DFT results

Q: What does a mean-field microkinetic model on rev-vdW-DF2 (worse than guessing on published processes) give for the (MeCp)Ir(CHD)/H$_2$ thermal ALD process for Ir on Ir(211) (doses: 10 Pa for 2 s then 100 Pa for 10 s, with 5 s purges, chd: 1,3-cyclohexadiene) (remark: this model missed its lab check; every site acts as a step edge in the model; the precursor already loosens a ligand as it lands; the model has no sink for the precursor's carbon, so any that stays limits growth; no sign that the precursor is stable; rests on which adsorbates are assumed to crowd each other; the precursor may go on decomposing, so the real window may end far lower; the film may be impure; by-products leave only because the model's crowding weakens their binding; near this end, growth that counts as self-limited may still rise with the dose)?
A: The upper temperature limit of the ALD window (scanned from 50 to 400 °C) is 400 °C.

Q: What does PBE0-D3(BJ)//ωB97X-D3(BJ) give for dissociative electron capture by gaseous TiFCl$_3$ to give TiCl$_3$⁻ and atomic fluorine (remark: not checked against measurements)?
A: The thermochemical threshold at 0 K is 3.29 eV.

Q: What does transition-state theory on rev-vdW-DF2//r2SCAN+rVV10 give for the reaction Ru(tmm)(CO)2* + H2 → Ru(tmm)(CO)2(H2) (which leaves the surface) on AlN(0001), with NH2 on three in four of the top Al atoms and NH3 on the rest, carrying the product of Ru(tmm)(CO)3 → Ru(tmm)(CO)2* + CO (1.00 nm² cell, gas at 10 Pa) (remark: not checked against measurements; the polar slab has an unscreened field; the precursor's own reaction is doubtful)?
A: The Arrhenius activation energy of the surface reaction starting from the adsorbed state at 250 °C is 0.77 eV, the log10(k/s⁻¹) from the adsorbed state at 250 °C is 4.5, the log10 of the rate constant of the reverse reaction in s⁻¹ at 250 °C is 6.9 and the log10 γ (γ = reaction probability per collision) at 250 °C is -7.8.

Q: What does r2SCAN+rVV10//rev-vdW-DF2 give for Ta(NH$_3$)Cl_ads → Ta(HCl)(NH$_2$)_ads on TaN(10$\bar{1}$1) (ε phase, N surface termination) (remark: the same calculation in rev-vdW-DF2 missed its lab check; only an estimate, as no saddle converged)?
A: The E$_{TS}$ − E$_{IS}$, with the adsorbed reactant as initial state is 1.72 eV.

Task: estimate the PBEsol at r2SCAN's lattice result for a C-on-O substitution neighboring a Mg-on-Hf substitution in m-HfO$_2$ (charge +2, at a 3-fold site of O, C1 symmetry).
Answer: mean separation of the defect's carbon atom from 2 neighbouring oxygen atoms 1.327 Å

Q: What does transition-state theory on rev-vdW-DF2//r2SCAN+rVV10 (no better than guessing on published processes) give for the initial uptake of bis(ethylbenzene)molybdenum after the inhibitor 3-hexyne (100 Pa; a full layer wherever it stays) on bare Mo(110) versus amorphous Si3N4 with 4.3 NH2 and 4.3 NH per nm² (precursor at 10 Pa) (remark: this method missed its lab check on sticking probabilities; first steps on ideal surfaces, not a film's selectivity; one patch of a glass that a learned potential made; the slab has a lower form; this approach missed its lab check on selectivity; uptake on Mo(110) is rough; uptake on Si3N4 is rough)?
A: The orders of magnitude by which uptake on Mo(110) is faster than on Si$_3$N$_4$ at 150 °C is -1.8, the orders of magnitude by which uptake on Mo(110) is faster than on Si$_3$N$_4$ at 250 °C is -1.3 and the orders of magnitude by which uptake on Mo(110) is faster than on Si$_3$N$_4$ at 350 °C is -0.9.

Q: What does scalar-relativistic CCSD(T) give for an isolated Si⁰–Kr⁰ atom pair (lowest electronic state found, head-on collision, by centre-of-mass energy) (remark: not checked against measurements)?
A: The turning-point distance for a collision energy of 1 eV is 2.238 Å, the turning-point distance for a collision energy of 3 eV is 1.945 Å, the turning-point distance for a collision energy of 10 eV is 1.626 Å, the turning-point distance for a collision energy of 30 eV is 1.340 Å, the turning-point distance for a collision energy of 100 eV is 1.019 Å and the turning-point distance for a collision energy of 300 eV is 0.737 Å.

Task: estimate the r2SCAN+rVV10 result for t-HfO$_2$:Tm (P42/nmc) with 12.5% Tm on the cation sublattice and 3.12% charge-compensating V_O on the O sublattice (stress-free, one quasi-random Hf28Tm4O62 cell) (remark: not checked against measurements; the tetragonal cell is distorted, and is tetragonal only on average; the cell is held, and may deform if free; the atoms moved further after the cell was relaxed, which leaves some stress; nearer to cubic than to tetragonal).
Answer: ⟨ε$_∞$⟩ 4.65

Q: What does LC-ωPBE-D3(BJ)/SMD//B3LYP-D4 with no outer waters give for [Cu(NH$_3$)(H$_2$O)$_4$]²⁺(aq) + NH$_3$(aq) ⇌ [Cu(NH$_3$)$_2$(H$_2$O)$_4$]²⁺(aq) (remark: the same calculation in ωB97M-V/SMD missed its lab check; the method's mean absolute error on like measurements is 8.8 log units)?
A: The log K for binding at 25 °C is 8.0.

Q: What does PBEsol on HSE06 geometries give for a substitutional Ni impurity in diamond cubic Si in No. 227 (charge +1, spin 1/2, about C3v symmetry, nucleus: Si with 4 Si at 2.35 to 2.36 Å, 5.87 Å from the atom with the most spin, mean of 3 alike) (remark: sensitive to the k-mesh)?
A: The N↑ − N↓ in the atom's Voronoi cell is 0.026 electrons.

Task: estimate the r2SCAN+rVV10 result for cerium-doped HfO$_2$, monoclinic P21/c polymorph, 9.38% cation-site doping (stress-free, one quasi-random Hf29Ce3O64 cell).
Answer: ε$_r$^S (static, mean) 18.7, lowest principal clamped static permittivity ε^S 15.7, intermediate principal value of the clamped static dielectric tensor 19.3 and highest principal static k value at fixed strain 21.1

Task: estimate the r2SCAN meta-GGA result for an H atom (neighbours Ga at 1.63 Å (which has 3 O), In at 2.06 Å (5 O); nearest O at 2.64 and 2.65 Å) at an O vacancy holding one H (charge 0; as H on metal; the missing O was bonded to 2 In and 1 Ga; nearest metals Ga at 1.8 Å, In at 2.2 Å, In at 2.3 Å, Ga at 3.0 Å and Ga at 3.4 Å) in amorphous In-Ga oxide (In:Ga = 1:2) (remark: a learned potential made the glass; this form is never the stable one in HSE06).
Answer: s-orbital spin population in the atom's PAW sphere 0.015 electrons